Computed values

compound, space group, functional, bulk modulus [GPa]
MgTi2N3, P63/mcm, r2SCAN meta-GGA, 242
Y5Si4, Pnma, DFT-LDA, 85
Ti2GaSnC, R3m, r2SCAN meta-GGA, 124
Mn7Al17O32, P-43m, r2SCAN meta-GGA, 194
3R-silver aluminium oxide, -, r2SCAN meta-GGA, 175
ZnBeSe2, Pmn21, r2SCAN+rVV10, 73
Ir6ZnGa4Al, Immm, r2SCAN meta-GGA, 249
LiMgSb, P42/mmc, r2SCAN+rVV10, 40
GaSeI, R3m, r2SCAN+D4, 25
TlGe2PH4Cl6, P21, r2SCAN+rVV10, 13
LiCuAlBS4, Pc, r2SCAN meta-GGA, 78
Mn2Co2NiGeSb, Pmn21, r2SCAN meta-GGA, 145